Calculated properties

formula	symmetry	system	functional	volume per atom [Å³/atom]
trigonal Si3C2Sn	P3m1	at 4 GPa	r2SCAN+SOC	14.8